Simulation summary

NdCo12B6 [R-3m], (11-23) surface
functional: r2SCAN
surface energy γ: 2.58 J/m²

Li2SrSiS4 [I-42m], (101) surface
functional: r2SCAN
surface energy γ: 0.61 J/m²

Zr$_5$Sb$_4$(10$\bar{1}$0) slab [No. 193]
functional: r2SCAN
surface energy γ: 0.97 J/m²

Ti5In4Al [P4/mmm], (111) surface
functional: PBEsol
surface energy γ: 1.55 J/m²

NbSiO4 [I41/amd], (310) surface
functional: r2SCAN
surface energy γ: 1.04 J/m²

YPd$_4$Au$_3$(001) slab [No. 51]
functional: r2SCAN
surface energy γ: 1.22 J/m²

ZrZn2Sn [P4/mmm], (221) surface
functional: r2SCAN
surface energy γ: 1.15 J/m²

marcasite-type ruthenium diphosphide(110) slab
functional: r2SCAN
surface energy γ: 2.01 J/m²